Simulation summary

Task: estimate the GGA-PBEsol result for La1 O6 Pb1 Sb1 (space group P312) (under 10 GPa pressure).
Answer: static dielectric constant 18.3

Q: What does r2SCAN meta-GGA give for Ag3 F1 Se1 (space group R3) (remark: doubtful)?
A: The static dielectric constant is 15.7.